Calculated properties

Formula; Symmetry; System; Theory; Remark; Result
CdZnO2; P3m1, no. 156; Al(Zn), 1/9 substitution; AM05; -; calculated gap between the highest occupied and lowest unoccupied levels 0.000 eV
Mg2ZnO3; P-3m1, no. 164; neutral V(Mg) (site 1 of 3), 48-atom supercell; r²SCAN0; -; "calculated gap between the highest occupied and lowest unoccupied levels 0.000 eV; M_tot per cell 2 Bohr magnetons; maximum spin magnetic moment on a single atom 0.300 Bohr magnetons"
Ga7As3Sb4; Cm, no. 8; Ge(Ga) (site 7 of 7), with 14.3% germanium; DFT-PBEsol; -; calculated gap between the highest occupied and lowest unoccupied levels 0.000 eV
Ru4Ge3Si; R3; Co substituting for Ru (next to 6 Ge, 6 Ru and 1 Si), 1 in 16; rSCAN; doubtful: the moment doesn't fit the electron count, so bands are partly filled on this k-mesh; calculated gap between the highest occupied and lowest unoccupied levels 0.000 eV